{"compound": "Hf0.5Zr0.5O2/SiO2/Si(001)", "system": "model's 2 Si atoms bonded to three Si and one O in the Si in a stack", "method": "PBEsol on HSE06 geometries", "remark": "atoms' shifts narrowly missed their lab check; one small model of the interface; the frozen core made Si's shifts 12% too large in test molecules", "⟨ΔEB⟩ of Si 2p (initial state, zero at the mean line inside the Si) [eV]": 0.63, "min. initial-state Si 2p CLS (vs. Si interior average) [eV]": 0.54, "highest initial-state Si 2p XPS chemical shift from the mean peak position inside the silicon [eV]": 0.73}
{"compound": "gaseous ZrFCl2", "system": "name: dichlorofluorozirconium", "method": "r²SCAN-D4//ωB97X-D3(BJ)", "remark": "not checked against measurements", "adiabatic ionization potential [eV]": 7.82, "VEA [eV]": 0.98}